First-principles data

Mg₃Au₄In₇ (C2/m, #12)
functional: DFT-r2SCAN
volume: 22.2 Å³/atom

K₂NpO₄(O₂) (C2/m, #12)
functional: DFT-r2SCAN
nearest neighbours (O–O): 1.33 Å
nearest neighbours (Np–O): 1.87 Å
nearest neighbours (K–O): 2.71 Å

Li2Ba2CeS5 (C2/m)
functional: DFT-r2SCAN
quadrupole coupling size (Ba): 43.3 MHz
highest NQR line (Ba): 22.5 MHz
field gradient Vzz (Ce): 10.7 ×10²¹ V/m²
field gradient's asymmetry (Ce): 0.92

Rb₃Pr₃ZrS₈ (R3̄m, #166)
functional: r²SCAN+rVV10
distance to the next valence band: 0.00 eV